Computed values

compound; case; method; pull-back force on Al at 81.27 fs [eV/Å]; pull-back force on Al at 98.91 fs [eV/Å]; pull-back force on Al at 121.01 fs [eV/Å]
clean (100)-oriented aluminum surface; recoil ejection of Al from the surface, kick 50° from the outward normal at a random open azimuth to the Al atom, which has 8 Al-Al bonds to the surface and is outermost, 1.27 nm² cell at 0 K, one trajectory after a recoil of 7.923 eV; r2SCAN molecular dynamics; 1.19; 0.95; 0.41